{"compound": "low-density amorphous InGaZnO4 (4.75 g/cm³)", "system": "O atom (bonded to 2 In and 2 Zn; 2.64 Å from the defect) at an O vacancy holding two H (charge 0; as two H on metals; the missing O was bonded to 1 In and 3 Zn; nearest metals Zn at 1.9 Å, In at 2.0 Å, Zn at 2.1 Å, Zn at 2.9 Å and Zn at 3.1 Å)", "method": "HSE06 on r2SCAN geometries", "remark": "such values missed their lab check; a learned potential made the glass; the sign means little, as η is near 1", "¹⁷O NMR quadrupolar coupling parameter C_Q [MHz]": 2.46}